Simulation summary

Task: estimate the BEEF-vdW on rescaled rev-vdW-DF2 geometries result for Si in place of one Al atom 2.3 Å below the Al-terminated θ-CuAl2(001) surface (remark: the same calculation in rev-vdW-DF2 missed its lab check on pure metals).
Answer: substitution energy (Si taken from solid Si, Al returned to solid Al) 0.56 eV and segregation energy (from the like site 4.7 Å deep, negative if this site is favored) 0.01 eV

Task: estimate the PBE0-D3(BJ) on r²SCAN+rVV10 geometries result for the reaction Ta-O + H2O → Ta-OH + H-O of one molecule with one Ta-O bond in Ta2O5 in non-crystalline form (for one 1.92 Å Ta–O bond selected for low product energy, attacked Ta coordinated by 6 O, leaving O by 2 Ta, Ta–O–Ta angle 143°) (remark: a learned potential made the glass).
Answer: calculated gap of the cell at Γ (before the molecule comes) 5.48 eV and calculated gap of the cell at Γ (with the molecule beside it, before it reacts) 5.51 eV

Q: What does GGA-PBEsol give for a single Ru adatom atop a coherently strained Co monolayer on Ru(0001) (remark: the same calculation in r2SCAN+rVV10 missed its lab check on metal adatoms; the adatom is metastable, as it's lower once it enters or rearranges the surface; it's partly embedded in the top layer; functionals disagree on its spin; the added element's arrangement is assumed)?
A: The adsorption energy from the free atom (negative if bound) is -6.259 eV.

Task: estimate the r²SCAN ΔSCF on r²SCAN+rVV10 geometries result for a C atom (in C5HF6O2; bonded to H and 2 C) of reacted hexafluoroacetylacetone (enol) (split into C5HF6O2 (on Ga) and H (on O)) on InGaZnO4 (amorphous, 6.9 surface OH per nm²) (surface coverage 0.86 nm⁻²) (remark: not checked against measurements; one small patch, and a learned potential made the glass; the surface is metastable, as it has a lower form; other products may be lower; less sure, as electrons probably drifted into a level that the hole pulls down).
Answer: core-level C 1s binding-energy shift (relative to C bonded to H and 2 C in gaseous Hhfac) -1.67 eV and final-state (screening) part of the C 1s shift (relative to C bonded to H and 2 C in gaseous Hhfac) -1.19 eV

Task: estimate the PBEsol on r²SCAN+rVV10 geometries result for a hexagonal wurtzite Ga0.67Sc0.33N(0001) slab between the N-terminated (111) surfaces of two TiN electrodes shorted together (8 cation layers thick, ordered alloy with minority cations in zigzag chains, rock-salt TiN strained to match the film, abrupt interfaces, single domain) (remark: the same calculation in HSE06 missed its lab check).
Answer: electron barrier (interface that the polarization points away from) 2.48 eV, electron barrier (interface that the polarization points toward) 1.93 eV, hole barrier (interface that the polarization points away from) 0.53 eV and hole barrier (interface that the polarization points toward) 1.07 eV

Q: What does RPBE//rev-vdW-DF2 give for the elementary step SiH2Cl* + * → SiHCl* + H* on NbSi2(10-12) with Si termination (remark: not checked against measurements)?
A: The reaction energy (each species adsorbed separately) is -0.46 eV.

Q: What does r²SCAN give for hexagonal HfRuSi (space group P-62m) (after r2SCAN structural relaxation)?
A: The mean Fermi velocity is 5.40 ×10⁵ m/s.

Q: What does HSE06 on r²SCAN geometries give for an O atom (bonded to 3 In and 1 Zn; 3.80 Å from the defect) at interstitial H (charge -1; as H on metal; nearest metals Zn at 1.8 Å, In at 1.9 Å, In at 2.8 Å, Zn at 3.1 Å and Ga at 3.3 Å) in amorphous In-Ga-Zn-O (In:Ga:Zn = 3:1:2) (remark: such values missed their lab check; a learned potential made the glass; usually not the lowest form at this charge; the sign means little, as η is near 1)?
A: The quadrupole coupling C_Q of ¹⁷O is 1.35 MHz.

Q: What does r²SCAN on r²SCAN+rVV10 geometries give for an F atom (bonded to B; one of 3 alike) of intact adsorbed BF3 on amorphous Si3N4 bearing 4.3 NH2 groups and 4.3 NH groups per square nanometer (surface coverage 0.86 nm⁻²) (remark: one small patch, and a learned potential made the glass; the surface is metastable, as it has a lower form)?
A: The Bader charge of F (ground state) is -0.85 e, the Bader charge of F (with the core hole, counting its charge) is -0.01 e, the adsorbate's gain of Bader electrons with the core hole (which overstates the charge transfer) is 0.11 and the range of the initial-state F 1s shifts over the like atoms (highest less lowest) is 0.24 eV.

Q: What does CCSD(T)//PBE0-D3(BJ) give for the gas-phase reaction TeCl2 + NH3 → TeCl(NH2) + HCl (remark: not checked against measurements)?
A: The reaction enthalpy at 298 K is 28.1 kJ/mol.

Q: What does r²SCAN give for C migration by the interstitial mechanism in Nb (space group Im-3m) (path: the lowest for long-range travel) (remark: an unconfirmed saddle; the same calculation in PBEsol missed its lab check)?
A: The lowest principal value of the saddle's elastic dipole less the ground state's orientation average (positive if it expands the crystal) is -4.6 eV, the middle principal value of the saddle's elastic dipole less the ground state's orientation average (positive if it expands the crystal) is 3.7 eV and the highest principal value of the saddle's elastic dipole less the ground state's orientation average (positive if it expands the crystal) is 3.7 eV.

Q: What does r²SCAN ΔSCF on r²SCAN+rVV10 geometries give for an F atom (bonded to Mo; F-Mo 1.86 Å) of intact adsorbed MoF6 on clean Cu(111) surface (surface coverage 1.14 nm⁻²) (remark: not checked against measurements; a charge-transfer final state, so the main line may lie higher)?
A: The core-level F 1s binding-energy shift (relative to F bonded to Mo in gaseous MoF6, after adding the adsorbate-free surface's work function) is -5.23 eV and the final-state (screening) part of the F 1s shift (relative to F bonded to Mo in gaseous MoF6, after adding the adsorbate-free surface's work function) is -3.05 eV.

Task: estimate the r²SCAN result for an H atom (neighbours Zn at 1.55 Å (which has 3 O), In at 2.20 Å (5 O); nearest O at 2.35 and 2.44 Å) at interstitial H (charge -1; as H on metal; nearest metals Zn at 1.5 Å, In at 2.2 Å, Zn at 2.5 Å, In at 2.6 Å and Zn at 2.8 Å) in indium zinc oxide (amorphous, 1 In per 2 Zn) (remark: such values missed their lab check, which had only other elements; a learned potential made the glass; usually not the lowest form at this charge; includes a lasting rearrangement of the glass).
Answer: quadrupole coupling C_Q of ²H 0.079 MHz and field-gradient asymmetry η 0.12

Task: estimate the transition-state theory on ωB97M-V//r²SCAN+rVV10 result for the reaction OH* + tBuCOOH → O2CtBu* + H2O (tBuCOOH = pivalic acid) on amorphous Al2O3 with 7.2 OH per nm² (1.11 nm² cell, gas at 10 Pa) (remark: r2SCAN+rVV10 missed its lab check on sticking probabilities; includes a surface proton's move; one patch of a glass that a learned potential made; other bonds change too; the slab has a lower form; with estimated vibrations).
Answer: log10 of the net rate per site in s⁻¹, ignoring competing reactions (150 °C) 2.3, log10 of the net rate per site in s⁻¹, ignoring competing reactions (250 °C) 4.2, log10 of the net rate per site in s⁻¹, ignoring competing reactions (350 °C) 4.1 and log10 of the net rate per site in s⁻¹, ignoring competing reactions (450 °C) 3.9

Task: estimate the rev-vdW-DF2 result for an ordered monolayer of the alcohol C12H26O (R-OH → RO* + H*, R = dodecyl, H* on a surface anion) on bare monoclinic ZrO2(-111) (4.51 molecules per nm², 2 per cell) (remark: this kind of calculation missed its lab check; protons moved, so the layer isn't quite the equation's product).
Answer: monolayer thickness (from the uncoated surface's top atom to the molecules', not counting H) 12.5 Å

Task: estimate the PBEsol ΔSCF on r²SCAN+rVV10 geometries result for a surface O atom (bonded to 2 Hf; accepting an H bond from N; 0.8 Å below the adsorbate-free surface's top heavy atom) beside reacted Hf(NMe2)4 (turned into C8H25HfN4 (with H from the slab, on Hf and O)) on hydroxyl-covered monoclinic HfO2(001) with a bridging OH density of 7.6 × 10¹⁴ cm⁻² (surface coverage 0.95 nm⁻²) (remark: its lab check passed, but had no case like this; other products may be lower).
Answer: core-level O 1s binding energy (from the vacuum level of the adsorbate-free surface, calibrated to one measured line) 534.54 eV and core-level O 1s binding-energy shift (relative to the substrate's own line) -0.86 eV

Task: estimate the r²SCAN+rVV10 result for one Ne atom in amorphous SiO2 of ordinary density, built by bond switching (at one cell's bottleneck, in a ring of 7 Si and 7 O atoms, centred 2.23 Å from the nearest atom of the undisturbed glass, closest contact Ne to O 2.44 Å) (remark: this method missed its lab check on average over such films; the glass is a bond-switching model).
Answer: barrier to permeation (highest point of the easiest path through the glass, relative to the free gas) 0.27 eV, barrier to diffusion (highest point of the easiest path through the glass, relative to the lowest site) 0.40 eV and zero-point correction to the barrier to permeation 0.03 eV

Task: estimate the r²SCAN (VASP) result for substitutional Pt on the Ag site at the (111) intrinsic stacking fault in cubic Ag (silver) (space group Fm-3m) (remark: this method missed its lab check).
Answer: change in the fault energy per 1% of sites (estimated for a dilute random solution) 1.2 mJ/m²

Q: What does r²SCAN+rVV10 give for a surface Mo atom (bonded to H and 10 Mo, and to O of the adsorbate; 0.1 Å above the adsorbate-free surface's top heavy atom) beside reacted H2O (split into OH (on Mo) and H (on Mo)) on clean Mo(110) surface (surface coverage 0.89 nm⁻²) (remark: other products may be lower)?
A: The bond length Mo-H is 1.92 Å, the shortest bond length Mo-Mo is 2.69 Å, the longest bond length Mo-Mo is 3.15 Å and the bond length Mo-O (to the adsorbate) is 2.23 Å.

Task: estimate the r²SCAN-D4//ωB97X-D3(BJ) result for dissociative electron capture by gaseous BBr2 to give BBr + Br⁻ (remark: not checked against measurements).
Answer: thermochemical threshold energy at 0 K -0.10 eV

Q: What does r²SCAN give for a Zn atom (bonded to 4 O; 3.94 Å from the defect) at an O vacancy holding one H (charge -1; as H on metal; the missing O was bonded to 4 Zn; nearest metals Zn at 1.7 Å, Zn at 2.1 Å, Zn at 2.2 Å, Zn at 2.7 Å and Ga at 3.1 Å) in amorphous Ga-Zn oxide (Ga:Zn = 1:5) (remark: such values missed their lab check; a learned potential made the glass; it may ionize in a larger cell; metals trap two of the electrons, and in HSE06 such forms are almost never as stable as charge +1)?
A: The quadrupole coupling C_Q of ⁶⁷Zn is -29.3 MHz and the field-gradient asymmetry η is 0.89.

Task: estimate the ωB97M-V//r²SCAN+rVV10 result for CF4 on H-terminated Si0.5Ge0.5(100)-(2×1), with one H per dimer atom (associative (non-dissociative) adsorption at 0.82 nm⁻²) (remark: not checked against measurements; one random arrangement of the alloy).
Answer: adsorption energy (negative if bound) -0.21 eV

Task: estimate the ωB97M(2)//PBE0-D3(BJ) result for the gas-phase reaction Ta(OMe)5 → TaH(OMe)4 + HCHO (remark: not checked against measurements; the saddle lies below the separated products).
Answer: activation enthalpy at 298 K (one step) 199.8 kJ/mol

Q: What does r²SCAN on HSE06 geometries give for Fe on Ga's site in β-Ga2O3 (space group C2/m) (charge 0, spin 5/2, on the Ga site with 6 O at a mean 2.00 Å, about Cs symmetry, nucleus: O with 3 Ga at 1.86 to 2.07 Å and 1 Fe at 2.05 Å, 2.05 Å from the atom with the most spin)?
A: The quadrupole coupling eQVzz/h of ¹⁷O is -2.62 MHz and the net spin on the atom (in its Voronoi cell) is 0.096 electrons.

Task: estimate the r²SCAN-D4/SMD//B3LYP-D4 with no outer waters result for the [Zn(OH)(H2O)5]⁺(aq) → [Zn(OH)(H2O)4]⁺(aq) step (octahedral → TBP, both in the singlet state) (liquid water as the balancing species) (remark: not checked against measurements).
Answer: standard Gibbs energy change at 25 °C 0.1 kJ/mol

Task: estimate the r²SCAN+rVV10 on r²SCAN geometries result for a single Co impurity in OSG (SiCOH) with a CH3/Si ratio of 1 (+2 charge state, Fermi level at the middle of the gap, averaged over supercells using the most stable site in each) (remark: not checked against measurements; the glass is a bond-switching model).
Answer: solution energy (against bulk Co) 4.64 eV and solution energy (against a free Co atom) -0.25 eV

Task: estimate the r²SCAN+rVV10 result for one Ag atom on a free-standing trigonal-prismatic (1H) MoS2 monolayer with two adjacent S top-bottom pairs missing (landing site, 77 atoms in the sheet supercell).
Answer: highest filled level relative to the vacuum (on the atom's side) -5.45 eV and lowest empty level relative to the vacuum (on the atom's side) -4.92 eV

Q: What does r²SCAN on r²SCAN+rVV10 geometries give for a surface O atom (bonded to H and Ti, and to Ti of the adsorbate; donating an H bond to O; 0.2 Å below the adsorbate-free surface's top heavy atom) beside the adsorbed product of the step O-Ti(NMe2)3* + H2O → O-Ti(NMe2)2(OH)* + HNMe2 (earlier: Ti(NMe2)4 binds at O-H and loses NMe2 as HNMe2) on anatase TiO2(001) hydroxylated to 4.7 terminal OH groups/nm² (surface coverage 0.78 nm⁻²) (remark: the real surface's full reconstruction is left out; the product may have lower forms)?
A: The Bader charge of O (ground state) is -1.26 e and the Bader charge of O (with the core hole, counting its charge) is -0.84 e.

Q: What does r²SCAN+rVV10 give for the reaction [C4H7O]* + HfI4 → I* + [C4H7O]HfI3* at a full inhibitor layer of butanal (bound by butanal → C4H7O* + ½ H2; 4.0 per nm²) on clean W(110) surface (simulation cell cross-section 1.48 nm²) (remark: not checked against measurements; the top may be a constrained point on the way into the layer)?
A: The transition-state energy (relative to the separated reactants) is -0.07 eV.

Q: What does LAK on r²SCAN geometries give for an O atom (bonded to 1 In and 2 Ga at 1.81 to 2.20 Å) in indium gallium oxide (amorphous, 1 In per 5 Ga) (melt-quench model no. 1, without defects) (remark: such values missed their lab check; a learned potential made the glass)?
A: The quadrupole coupling C_Q of ¹⁷O is -4.27 MHz.

Q: What does ωB97M-V/C-PCM//B3LYP-D4 give for Si(NH2)3(CH2SiH3) + H2O → SiH3(CH3) + Si(OH)(NH2)3 (in water) (undissociated solutes at 1 mol L⁻¹ in pure water, no explicit solvent molecules) (remark: checked against only a few measurements)?
A: The Gibbs energy of reaction at 25 °C is -106.7 kJ/mol.

Task: estimate the ωB97M-V//r²SCAN+rVV10 result for AlCl3(ads) on diamond(111) with one C–H bond per topmost C atom (associative (non-dissociative) adsorption at 1.14 nm⁻²) (remark: not checked against measurements).
Answer: adsorption energy (against half a free Al2Cl6 molecule) 0.16 eV